Simulation summary

BaP2O4H4 (No. 68)
functional: DD-r2SCANH
calculated band gap: 8.34 eV

ordered MgSn0.5Si0.5As2 (No. 82), -1% biaxial strain in the (100) plane
functional: hybrid DFT (HSE06)
calculated band gap: 1.95 eV

Ta2ReS2Se4 (No. 156)
functional: rev-vdW-DF2
energy of formation: -0.65 eV per atom

Ni2B (No. 140), +1% uniaxial strain along [001], other dimensions held
functional: hybrid DFT (HSE06)
density of states within about 0.2 eV of the Fermi level: 0.363 states/eV per atom

ordered PbSe0.75Te0.25 (No. 13)
functional: DFT (r2SCAN)
energy relative to the Imm2 order: -8.405 meV/atom

Mo6InSi (No. 123)
functional: PET-OMAD-S (machine-learned potential)
shear modulus (Hill average): 43.84 GPa
Young's modulus (Hill average): 123.4 GPa
elastic constant C11: 275.2 GPa
elastic constant C12: 182.2 GPa
elastic constant C13: 201.8 GPa
elastic constant C33: 264.8 GPa

CdSn3S3Te (No. 160), on the lattice of CdZn3S3Te
functional: HSEsol
calculated band gap: 0.00 eV

ordered Mg0.5Zn0.5S (No. 115), +0.75% biaxial strain in the (001) plane
functional: SevenNet-l3i5 (machine-learned potential)
lowest optical phonon at the zone centre (negative if imaginary): 102.8 cm⁻¹

CuBSi4N4 (No. 215)
functional: PET-MAD-S 1.6+D3(BJ) (machine-learned potential)
energy of formation: 1.10 eV per atom

Ba2IrCuAl4 (No. 38)
functional: DFT (PBEsol)
density of states within about 0.2 eV of the Fermi level: 0.578 states/eV per atom

Na2AuCoO4 (No. 6), at 6 GPa
functional: hybrid DFT (HSE06)
net moment: 0.00 μB per atom

Pt3AgSi6 (No. 166)
functional: DFT (r2SCAN)
energy of formation: -0.35 eV per atom

ZrPt7 (I4/mmm)
functional: EAM (force field)
elastic constant C44: 33.27 GPa
Poisson's ratio (Hill average): 0.431
longitudinal speed of sound in a polycrystal: 3.504 km/s
transverse speed of sound in a polycrystal: 1.219 km/s
elastic Debye temperature: 163.3 K

Mg4Ge3Se5Te2 (No. 160), -1% biaxial strain in the (0001) plane
functional: hybrid DFT (HSE06)
lattice constant a: 3.967 Å
lattice constant c: 68.96 Å
density: 5.117 g/cm³
mean distance to the nearest neighbour: 2.792 Å
shortest distance from Se to its first shell of neighbours: 2.754 Å
longest distance from Se to its first shell of neighbours: 2.826 Å

Zr2PdMn3Al2 (No. 156), +0.8% biaxial strain in the (10-10) plane
functional: DFT (PBEsol)
net moment: 0.95 μB per atom

HgPbSSe (No. 10), at 1.5 GPa
functional: PET-MAD-S 1.6 (machine-learned potential)
volume: 25.5 Å³ per atom